DFT results

Q: What does MACE-MPA-0 (machine-learned potential) give for FePdB2 [I-4m2]?
A: The lowest optical phonon at the zone centre (negative if imaginary) is 99.34 cm⁻¹.